r2SCAN+rVV10 run on H-covered Si(001)-2×1, strained by +1.5% in its plane, neutral Ge atom on Si's site, 2.44 nm² cell finished: average Ge–host bond length for Ge in the sixth atomic layer = 2.40 Å, mean length of the Ge atom's bonds to the host (in the ninth atomic layer) = 2.40 Å